* In-Ga-Zn oxide (amorphous, 4:1:1 metal atomic ratio), O atom (bonded to 3 In and 1 Ga; 3.33 Å from the defect) at an O vacancy (charge +2; the missing O was bonded to 2 In and 2 Zn; nearest metals In at 2.0 Å, Zn at 2.4 Å, In at 2.7 Å, Zn at 2.8 Å and In at 3.4 Å): r²SCAN (remark: such values missed their lab check; a learned potential made the glass; includes a lasting rearrangement of the glass; the sign means little, as η is near 1) oxygen-17 quadrupolar coupling C_Q 2.74 MHz, EFG tensor asymmetry 0.90
* surface reaction CH2CCH* → CHCCH* + H* on the Si-terminated PtSi(011) surface (axes b < a < c): rev-vdW-DF2 d(C–H) at the transition state for the bond being cleaved 1.48 Å, imaginary frequency of the transition state (magnitude, rigid slab) 799 cm⁻¹, net Bader charge on the adsorbate in the activated complex -1.06 e, ZPE difference between transition state and initial state -0.18 eV
* GaEt3 adsorbed on bare Ru(0001), coverage 0.99 per nm², intact: r2SCAN+rVV10 (remark: at best metastable, as a reacted form is lower in r2SCAN+rVV10) q_ads (Bader, net) -0.14 e, adsorbate-induced work-function shift, Δφ -1.09 eV
* SiO2-on-Si3N4 structure, mean line of the regular Si atoms inside the amorphous SiO2 in a stack: r2SCAN ΔSCF on HSE06 geometries (remark: one small model of the interface; the frozen core made Si's shifts 12% too large in test molecules; includes this model's interface dipole) Si 2p binding energy shift relative to the average inside the amorphous Si3N4 1.61 eV
* isolated AlN(11-20) slab of 10 cation planes built from the P6_3mc wurtzite phase, with 4 H2O taken up on each face per 27 Å² cell: r2SCAN+rVV10 (remark: not checked against measurements) ⟨dM–NH⟩ for surface μ_3-NH 1.89 Å, avg. NH Bader charge (at the surface, bound to 3 cations) -1.61 e, average Bader charge q of non-cation-bound NH3 at the surface 0.06 e, average surface M–O_3c bond length 1.80 Å, avg. Bader charge of surface O (CN = 3) -1.69 e, mean surface M–(μ_1-OH) distance 1.71 Å
* formation of CHCHCHC* and adsorbed atomic carbon from CCHCHCHC* on Al-terminated gamma-TiAl(110): r2SCAN+rVV10//rev-vdW-DF2 (remark: the same calculation in rev-vdW-DF2 missed its lab check; the slab's lower magnetic state isn't used) activation barrier relative to the adsorbed reactant 1.72 eV
* wurtzite gallium mononitride, (H(i)–V(Ga)) defect complex, charge 0, spin 1, about Cs symmetry, nucleus: Ga with 4 N at 1.89 to 1.98 Å, 4.7 Å from the atom with the most spin: DD-PBE0 on HSE06 geometries CQ(⁶⁹Ga) -19.7 MHz, Voronoi atomic spin population ρ 0.002 electrons
* vacuum-separated Hf0.5Zr0.5O2 (011) slab containing 8 cation planes and constructed from the non-centrosymmetric orthorhombic structure (space group Pca2_1), polar axis c, Hf and Zr in alternate planes, with 1 H2O taken up on each face and 1 × (H⁺ taken off on the positive face and H⁺ added on the negative face) per 37 Å² cell: r2SCAN+rVV10 (remark: not checked against measurements; rough, as the bare film leaves this phase) total adsorption energy E_ads of H2O per cell, referenced to the clean film (negative = exothermic) -3.065 eV